{"formula": "AuLiCu2", "sg": "P4/mmm", "xc": "PBEsol", "room-temperature resistivity [μΩ cm]": 4.0}
{"formula": "BaSr₂Ga", "sg": "P4mm", "xc": "PBEsol", "room-temperature resistivity [μΩ cm]": 54.4}
{"formula": "PdCuIn₄", "sg": "I422", "xc": "r2SCAN", "room-temperature resistivity [μΩ cm]": 11.8}
{"formula": "ordered W₀.₅Mo₀.₅Pt", "sg": "Pmm2", "xc": "r2SCAN", "room-temperature resistivity [μΩ cm]": 18.0}